DFT results

* Ge (germanium) [Fd-3m, cubic], cleavage along a (111) plane decorated with H interstitials, 1 H per primitive in-plane unit cell (planar density 7.16 × 10¹⁴ cm⁻²), electrically neutral cell, fracture plane between layers originally 2.46 Å apart: DFT-r2SCAN (remark: the electronic state may change as the cut opens; the guests' form in the crystal is probably only metastable; on a k-mesh that may miss the band edges) calculated E_g (rigid opening δ = 2.2 Å) 0.00 eV